DFT results

We ran r²SCAN on the (111) surface of Zr3InC in Pm-3m and found that its E_vac − E_F is 4.40 eV. When CdPo in F-43m is calculated with the study of doping limits (r2SCAN, against HSE06's band edges), the n-type Fermi-level limit below E_C is -1.21 eV, the Fermi-level limit for hole doping, measured upward from the top of the valence band is -0.13 eV and the higher of the two doping limits, each measured into the gap from its band edge is -0.13 eV. When KAu3Sn3 in Pmmn is calculated with r²SCAN, the shear modulus is 21 GPa and the Young's modulus E is 56 GPa. We ran r²SCAN on Cl_i in ScHf5N6 in C2/m and found that its ΔM_tot of the cell on adding one Cl atom is 0.00 μB. We ran r²SCAN on Ti3Zn in P63/mmc and found that its cell volume per atom is 16.2 A^3/atom. When SrAl4(112) surface in I4/mmm is calculated with r²SCAN, the γ_surf is 0.79 J m-2. When MgIr2Si in Fm-3m is calculated with r²SCAN, the shear modulus is 98 GPa and the Young's modulus E is 260 GPa. When Lu2Zn17(0001) surface in R-3m is calculated with r²SCAN (remark: on the LuZn3 side of (0001), next to Lu and Zn), the ΔE‡_diss(N2*, r²SCAN) is 1.12 eV, the dissociative adsorption barrier of gas-phase N2 (r2SCAN) is 0.61 eV, the dissociative chemisorption energy of N2 with fragments on neighbouring sites at the r²SCAN level is -1.11 eV and the DFT-r2SCAN transition-state energy for bond cleavage in N2 is 0.612 eV.